Simulation summary

| Compound | Space group | Theory | Density of states within about 0.4 eV of the Fermi energy [states/eV per atom] |
|---|---|---|---|
| trigonal CV2 | #164 | LDA | 0.650 |